Computed values

Formula, Space group, Theory, Calculated energy band gap [eV]
antifluorite lithium sulfide, -, HSE, 4.33
AgHgVO4, C2/c, HSE, 2.90